Q: What does LDA give for HfZrN$_{2}$O (I4mm) (remark: doubtful: it includes the strain energy of another functional's geometry)?
A: The ΔE$_{f}$ is -2.4 eV/atom.

Q: What does PBEsol+D3 give for Ag$_{2}$HgSnS$_{4}$ (I$\bar{4}$2m)?
A: The calculated band gap E$_{g}$ is 0.0 eV.
In the lab, Ag2HgSnS4 (wurtzite-stannite, Pmn21) shows a band gap of 1.32 eV.

Q: What does LDA give for LaGaOSeS (P2$_{1}$/m) (remark: doubtful: it includes the strain energy of another functional's geometry)?
A: The mixing enthalpy with respect to Pbcm LaGaOS$_{2}$ and Pbcm LaGaOSe$_{2}$ is 7.633 meV atom⁻¹.

Q: What does LDA give for Au$_{3}$Ge (Pm$\bar{3}$m)?
A: The min. optical phonon freq. at Γ (imag. as negative) is 63.97 1/cm.